Formula, Symmetry, System, Theory, Remark, Result
wurtzite AlN, -, "carbon–germanium complex (C_N–Ge_Al), charge -1, spin 1/2, about Cs symmetry, nucleus: Al with 4 N at 1.88 to 1.90 Å, 5.23 Å from the atom with the most spin, mean of 2 alike", HSE, this charge is never the stable one, quadrupole coupling eQVzz/h of ²⁷Al 1.94 MHz; field-gradient asymmetry η 0.30; net spin on the atom (in its Voronoi cell) 0.003 electrons; net s spin on the atom (in its PAW sphere) 0.001 electrons; net p spin on the atom (in its PAW sphere) 0.001 electrons
LiNbO3-type LiTaO₃, -, palladium-on-tantalum substitution, r²SCAN, -, Bader charge of the Pd atom (defect charge -5) 0.55 e
TiC, "Fm-3m, cubic", vanadium interstitial migration, optB86b-vdW on r2SCAN geometries, not checked against measurements, migration barrier (in all three dimensions) 0.84 eV; solution energy at the highest saddle (against bulk V) 7.61 eV
bare W(110) surface, -, "band of the S-C stretch of CH2 bonded to C and S (one mode per cell) at the reacting site after the step EtSH → SEt* + H* (EtSH dissociates at a bond to H), slab model with a cell area of 1.1 nm²", GGA-PBEsol, not checked against measurements; the product may have lower forms, "infrared intensity (per cell, field normal to the surface) 1.0 km/mol"
a shorted capacitor of wurtzite Al0.86Sc0.14N (0001) between Ta(111) electrodes, -, "8 cation planes thick, ordered alloy with zigzag chains of the rarer cation, bcc Ta strained to fit the film, abrupt single-domain model", r2SCAN+rVV10, not checked against measurements; an electrode reconstructed, out-of-plane electric field in the film (negative if it opposes the polarization) -0.3 MV/cm
Al2O3 on Al0.25Ga0.75N(0001), -, O atom (bonded to 2 Al at 1.84 to 1.87 Å and 1 Ga at 1.85 Å; 3.0 Å from the defect's centre; 0.8 Å into the amorphous Al2O3 from the interface at the Ga face (0001) of Al0.25Ga0.75N) at a Ga dangling bond (backed by three N) with added OH (charge 0; 0.3 Å into the amorphous Al2O3 from the interface at the Ga face (0001) of Al0.25Ga0.75N) in a stack, PBEsol ΔSCF on HSE06 geometries, atoms' shifts narrowly missed their lab check; one small model of the interface; the glass has partly ordered, core-level O 1s binding-energy shift (relative to the mean line inside the amorphous Al2O3 without the defect) -0.27 eV; initial-state part of the O 1s shift (relative to the mean line inside the amorphous Al2O3 without the defect) 0.08 eV; final-state (screening) part of the O 1s shift (relative to the mean line inside the amorphous Al2O3 without the defect) -0.35 eV
gaseous GeCl2(PH3), -, name: dichloro(phosphine)germanium, binary-encounter-Bethe (BEB) theory on G0W0 levels//ωB97X-D3(BJ), not checked against measurements, electron energy at the peak of the ionization cross section 61 eV
HfO2, Pca21, "In on Hf's site, charge +1, spin 1, about C1 symmetry, nucleus: Hf with 7 O at 2.04 to 2.21 Å, 2.18 Å from the atom with the most spin", HSE, "a lower, rearranged state exists; the electron may be partly the host's own; the isotropic part lacks core polarization", principal ¹⁷⁷Hf hyperfine value (smallest in size) -9.15 MHz; principal ¹⁷⁷Hf hyperfine value (middle in size) -9.79 MHz; principal ¹⁷⁷Hf hyperfine value (largest in size) -10.5 MHz
NbC, "Fm-3m, cubic", "vanadium diffusion by exchange with a vacancy, substitutional on the Nb site, paired with V_Nb", optB86b-vdW on r2SCAN geometries, the same calculation in r2SCAN missed its lab check, activation energy of diffusion at a fixed vacancy concentration 4.61 eV
Mo, "Im-3m, cubic", "cleavage along a (100) plane doped with Si at Mo sites, Si areal density 2.52 nm⁻², i.e. 1 per 4 in-plane primitive cells, uncharged cell, interlayer spacing 1.58 Å at the cut", PBEsol on rescaled r2SCAN geometries, not checked against measurements; may be of another magnetic state, "change in the rigid work of separation per Si atom (from the pure crystal's) -1.43 eV; peak traction (in rigid separation, estimated at r2SCAN's peak opening) 41.0 GPa; relative change in the peak traction (from the pure crystal's, estimated at r2SCAN's peak opening) -2.9 %"
triply charged cation [Cr(C₃H₄N₂)₂(H₂O)₄]³⁺ in water, -, "octahedral, quartet, ligand bound by 2 ring N, protonated at ring N ×2; ligand, in any protonation state: pyrazole", ωB97M-V/SMD//B3LYP-D4 with 12 explicit outer waters, -, total intrinsic atomic orbital charge on the outer waters 0.82 e
α-cristobalite SiO2(101) with 4.9 F per nm², -, "C atom (in C9H17N2Zr; bonded to H, 2 C and Zr; one of 5 alike) of reacted ZrCp(NMe2)3 (split into C9H17FN2Zr (with F from the slab, with no bond to the surface) and C2H6N (on Si)), coverage 0.61 per nm²", PBEsol ΔSCF on r2SCAN+rVV10 geometries, "its lab check passed, but had no case like this; other products may be lower", "core-level C 1s binding energy (from the vacuum level of the adsorbate-free surface, calibrated to one measured line) 290.30 eV"
Pd₂Si, "P-62m, hexagonal", "lanthanum impurity atoms dissolved, element-rich limits at μ_i = μ_i(pure element) or where a vacancy formation energy reaches zero, other compounds neglected", RPBE on r2SCAN geometries, the same calculation in r2SCAN missed its lab check; this route is in doubt, "equilibrium activation energy of diffusion by Pd vacancies, from its most stable site (Pd-rich) 3.69 eV; equilibrium activation energy of diffusion by Pd vacancies, from its most stable site (Si-rich) 1.18 eV"
ligand-exchange pathway from Ni(CH₃)Cl + Al(CH₃)₃ to Ni(CH₃)₂ + Al(CH₃)₂Cl in the gas phase, -, -, transition-state theory with Eckart tunneling on PW6B95-D3(BJ)//ωB97X-D3(BJ), "not checked against measurements; overstated, as the saddle lies below the reactants", "log10 of the rate constant in cm³ molecule⁻¹ s⁻¹ (100 °C, high-pressure limit) -10.3; log10 of the rate constant in cm³ molecule⁻¹ s⁻¹ (200 °C, high-pressure limit) -11.1; log10 of the rate constant in cm³ molecule⁻¹ s⁻¹ (300 °C, high-pressure limit) -11.6; log10 of the rate constant in cm³ molecule⁻¹ s⁻¹ (400 °C, high-pressure limit) -11.9"
sapphire (Al₂O₃), -, "magnesium-on-aluminum substitution, charge -1, C3 symmetry, atom: the defect's Mg, with 6 O as neighbours", HSE06 at r2SCAN's lattice, -, "single-atom (Einstein) wavenumber (stiffest axis, with all other atoms held) 447 cm-1"
the third transition state in the aqueous cleavage of the Hf-O bond of Hf(OH)3-OSi(OH)3 (a cluster model of a silicate of Hf) by HF, -, "3 further explicit waters, etchant at 1 mol/L, a path on which the metal first binds the new group; at this point: Hf-O breaks", B3LYP-D4/C-PCM, -, Hf-O distance (bond to the leaving group) 2.790 Å; magnitude of the imaginary frequency 70 cm-1
OH-covered a-Ta₂O₅ with 4.7 OH nm⁻², -, "reaction O-H* + AlCl3 → O-AlCl2* + HCl (first ligand exchange), 1.27 nm² simulation cell", r2SCAN+rVV10, one patch of a glass that a learned potential made, length of the new Al-O bond in the product 1.73 Å
a-As₂Se₃, -, "reaction As-As + HF → As-F + H-As of one molecule with one As-As bond, representative 2.52 Å As–As bond, attacked As with 2 Se + 1 As neighbours, leaving As with 2 Se + 1 As at 93° and 106° to the bond", rev-vdW-DF2 on r2SCAN+rVV10 geometries, "barely checked against measurements; a learned potential made the glass; probably about 0.2 eV too low, to judge by coupled cluster on molecules; the highest of 3 saddles; a higher saddle may lie on the way", transition-state energy (relative to the free gas and the empty glass) 1.21 eV; activation barrier (from the molecule's lowest state beside the bond) 1.25 eV
Co, "Fm-3m, cubic", "unsupported 4-nm-thick nanosheet with (111) faces, made, number of atomic layers N = 20", r2SCAN on rescaled PBEsol geometries, this method missed its lab check on elements' work functions, work function 5.11 eV
HfS2 (P-3m1) with P on 1.04% of the S sites (3.1×10²⁰ cm⁻³), -, "layered bulk, neutral dopants in a periodic supercell, undoped r2SCAN+rVV10 lattice parameters, without SOC", r2SCAN on r2SCAN+rVV10 geometries, not checked against measurements, calculated mean energy of the minority-spin impurity band in the gap (above the valence band edge) 0.50 eV; calculated bottom of the minority-spin impurity band in the gap (above the valence band edge) 0.47 eV; calculated top of the minority-spin impurity band in the gap (above the valence band edge) 0.53 eV; filling of the minority-spin impurity band in the gap 0.0 %; share on P of the minority-spin impurity band in the gap 32 %; share on P's neighbors of the minority-spin impurity band in the gap 20 %
3R-MoS₂, "R3m, rhombohedral", silver-on-molybdenum substitution, DD-RSH-CAM, less sure for a partly filled d or f shell, transition level above valence band (0/-1) 0.40 eV; transition level below conduction band (0/-1) 0.92 eV
O interstitial in amorphous In-Zn-O (In:Zn = 5:1), -, "at a site where it relaxes in charge state 0 to a peroxide ion, with O–In bonds of 2.12 and 2.19 Å on one O and 2.18 and 2.42 Å on the other", r²SCAN, "a learned potential made the glass; not checked against measurements, and a related check on crystals missed; a single hole may be bound too weakly; one site in one model", transition level below conduction band (-1/-2) 0.56 eV; transition level above valence band (-1/-2) 0.39 eV
beta-Ga₂O₃, -, "carbon–vacancy complex (C_O–Va_O), 4-fold Ga-coordinated O site (mean distance 2.01 Å) and 3-fold Ga-coordinated O site (mean distance 1.87 Å), total magnetic moment 1 μB for q = +3 and 0 μB for q = +2", HSE, one charge is never the lowest (negative U); the pair isn't bound at some charges, mass-weighted displacement ΔQ between the charge states (+3/+2) 2.51 amu^½ Å; largest displacement of an atom between the charge states (+3/+2) 0.15 Å
diamond (C), -, "germanium–oxygen complex (Ge_C–O_C), charge -1, spin 1/2, about C1 symmetry, nucleus: C with 3 C at 1.48 to 1.49 Å, with the most spin", PBEsol on HSE06 geometries, -, isotropic ¹³C hyperfine coupling a 116 MHz; axial ¹³C hyperfine coupling b (A∥ = a + 2b) 62.6 MHz; net spin on the atom (in its Voronoi cell) 0.523 electrons